Computed values

We ran PBEsol+DMFT on HfNbV2N4 [P4/mmm] and found that its largest lasting moment of a d shell in the paramagnet is 2.280 μB and its largest instantaneous moment of a d shell is 2.602 μB.
We ran PBEsol+DMFT on MnAu4CuGa2 [P4/mmm] (on the lattice of MnRh4CuGa2) and found that its largest lasting moment of a d shell in the paramagnet is 3.231 μB and its largest instantaneous moment of a d shell is 3.409 μB.
When MnCoPd2Ni8 [#2] ((001)-plane biaxial strain: +0.8%) is calculated with PBEsol+DMFT, the largest lasting moment of a d shell in the paramagnet is 3.785 μB and the largest instantaneous moment of a d shell is 3.900 μB.
When Rh5Fe [#123] is calculated with PBEsol+DMFT, the largest lasting moment of a d shell in the paramagnet is 2.040 μB and the largest instantaneous moment of a d shell is 2.551 μB.
We ran PBEsol+DMFT on Ti2S [P63/mmc] and found that its largest lasting moment of a d shell in the paramagnet is 0.114 μB, its largest instantaneous moment of a d shell is 1.616 μB and its mass enhancement of the quasiparticles is 1.200.
We ran PBEsol+DMFT on FeGa2 [#70] and found that its largest lasting moment of a d shell in the paramagnet is 0.153 μB and its largest instantaneous moment of a d shell is 1.759 μB.
We ran PBEsol+DMFT on W3MnSe8 [#166] and found that its largest lasting moment of a d shell in the paramagnet is 3.129 μB and its largest instantaneous moment of a d shell is 3.405 μB.
When HfTiNi2Si2 [#38] ((001)-plane biaxial strain: +1.5%) is calculated with PBEsol+DMFT, the largest lasting moment of a d shell in the paramagnet is 0.087 μB, the largest instantaneous moment of a d shell is 1.624 μB and the mass enhancement of the quasiparticles is 1.167.
When LaRh2O6 [P-31m] is calculated with PBEsol+DMFT, the largest lasting moment of a d shell in the paramagnet is 0.573 μB, the largest instantaneous moment of a d shell is 1.496 μB and the mass enhancement of the quasiparticles is 1.490.
We ran PBEsol+DMFT on MoPt4 [#166] and found that its largest lasting moment of a d shell in the paramagnet is 0.118 μB, its largest instantaneous moment of a d shell is 1.773 μB and its mass enhancement of the quasiparticles is 1.030.
When RuF2Cl2 [#65] (same cell size and shape as RuF2Br2) is calculated with PBEsol+DMFT, the largest lasting moment of a d shell in the paramagnet is 1.855 μB and the largest instantaneous moment of a d shell is 2.188 μB.
We ran PBEsol+DMFT on MgMnSi [#129] (+2.4% [001] uniaxial strain) and found that its largest lasting moment of a d shell in the paramagnet is 1.801 μB and its largest instantaneous moment of a d shell is 2.511 μB.
We ran PBEsol+DMFT on MnNi6Hg [P-6m2] and found that its largest lasting moment of a d shell in the paramagnet is 3.712 μB and its largest instantaneous moment of a d shell is 3.836 μB.
We ran PBEsol+DMFT on Y5Ti3N8 [R-3m] and found that its largest lasting moment of a d shell in the paramagnet is 0.098 μB, its largest instantaneous moment of a d shell is 1.361 μB and its mass enhancement of the quasiparticles is 1.122.
We ran PBEsol+DMFT on TaNb2CrN4 [#160] and found that its largest lasting moment of a d shell in the paramagnet is 2.460 μB and its largest instantaneous moment of a d shell is 2.800 μB.
When IrCoNi2Al4 [Amm2] is calculated with PBEsol+DMFT, the largest lasting moment of a d shell in the paramagnet is 0.269 μB, the largest instantaneous moment of a d shell is 1.339 μB and the mass enhancement of the quasiparticles is 1.314.